Calculated properties

## SiMe2(NMe2)2 adsorbed on bare β-Si3N4(0001), coverage 0.67 per nm², reacted: split into SiC6H17N2 (on N and Si) and H (on N), 1 C-H bond opened
HSE06-D3//r²SCAN+rVV10 results
remark: not checked against measurements; the surface is metastable, as it has a lower form; other products may be lower
reactive chemisorption energy, gas-phase reference (negative = exothermic): -5.78 eV

## CF2 on OH/H-terminated GaN(10-10), one OH per top Ga and one H per top N, coverage 1.01 per nm², reacted: CHOF2 (with OH from the surface, on Ga)
RPBE-D3//r²SCAN+rVV10 results
remark: not checked against measurements; other products may be lower
reactive chemisorption energy, gas-phase reference (negative = exothermic): -1.89 eV

## F2 adsorbed on Si(111)-(1×1)-Cl with monolayer Cl termination of the top Si atoms, coverage 0.87 per nm², reacted: split into 2 × F (on Si), 1 F-F bond opened
ωB97M-V//r²SCAN+rVV10 results
remark: not checked against measurements; other products may be lower
reactive chemisorption energy, gas-phase reference (negative = exothermic): -6.30 eV

## ZrCp(NMe2)3 adsorbed on fluorinated rutile SnO2(110), with 4.7 terminal F and 4.7 bridging F per nm², coverage 0.78 per nm², reacted: its Zr on 2 F, rearranged, and in the adsorbate 5 Zr-C bonds opened and 1 C-N bond formed
r²SCAN+rVV10 results
remark: not checked against measurements; electrons probably enter the slab's conduction band, so it's sensitive to the cell and method; depends on the slab's thickness; other products may be lower
reactive chemisorption energy, gas-phase reference (negative = exothermic): -3.02 eV

## MoF6 on the clean Ti-terminated TiN(111) surface, coverage 1.08 per nm², reacted: split into MoF2 (on Ti) and 4 × F (on Ti), 4 Mo-F bonds opened
rev-vdW-DF2 results
remark: the same calculation in r2SCAN+rVV10 missed its lab check; other products may be lower
reactive chemisorption energy, gas-phase reference (negative = exothermic): -11.54 eV